Computed values

Calculations on MoAs2 [C2/m] (started as C2) with PBEsol yield a bulk modulus of 156 GPa.
Calculations on LuScAl4S8 [C2/m] with PET-MAD-S 1.6 (machine-learned potential) yield a bulk modulus of 76 GPa.
With PBEsol, we obtain for HgNaCsTe2 [I-4m2] a bulk modulus of 19 GPa.
With PBEsol, we obtain for AlCuCsF6 [C2] a bulk modulus of 37 GPa.
Calculations on Ba3GeO5 [P-43m] with SevenNet-l3i5 (machine-learned potential) yield a bulk modulus of 71 GPa.
With PET-OMAD-S (machine-learned potential), we obtain for HfSiGe2O8 [C2/m] a bulk modulus of 234 GPa.
With SevenNet-0 (machine-learned potential), we obtain for SnIn2Ni3 [P6/mmm] a bulk modulus of 113 GPa.
Calculations on NbTiSiC [P-3m1] with PBEsol yield a bulk modulus of 194 GPa.
Calculations on tetragonal ZrOS [P4/nmm] with PBEsol yield a bulk modulus of 183 GPa.
With PBEsol, we obtain for Cu2InBa [R3m] a bulk modulus of 48 GPa.
With PET-MAD-S 1.6 (machine-learned potential), we obtain for RuCu3 [Cmmm] a bulk modulus of 167 GPa.
With PET-OMat-S (machine-learned potential), we obtain for AlCu2Ag [Pmm2] a bulk modulus of 114 GPa.